Computed values

the nitrogen-containing Σ = 5 (001) twist boundary in face-centred cubic Rh (interstitial, 2.77 solute atoms per nm²) was studied in r2SCAN, where its Bader charge qB of the N impurity equals -0.79 e and its segregation-induced normal expansion of the grain boundary, relative to the undecorated boundary equals 0.14 Å.